Compound  System  Theory  Average clamped static dielectric constant  Clamped static relative permittivity along a (long axis)  ε_22^S (static)  Static dielectric constant parallel to the polarization axis c at constant strain
charge-compensated Al/Ti co-doped polar orthorhombic HfO₂ (Pca2_1) with Al on 6.25% and Ti on 3.12% of cation sites and vacancies on 1.56% of O sites  relaxed lattice parameters and positions (zero stress), one Hf₂₉Al₂TiO₆₃ SQS, no configurational averaging  LDA  23.7  19.3  25.0  26.8